Calculated properties

compound  case  functional  remark  oxygen-17 quadrupolar coupling C_Q [MHz]  η (EFG)
amorphous InGaZnO4  O atom (bonded to 3 In and 1 Ga; 2.86 Å from the defect) at interstitial H (charge +1; as a hydroxyl; nearest metals In at 2.6 Å, In at 2.6 Å, In at 2.8 Å, Ga at 3.3 Å and In at 3.3 Å)  DFT-r2SCAN  such values missed their lab check; a learned potential made the glass  4.78  0.48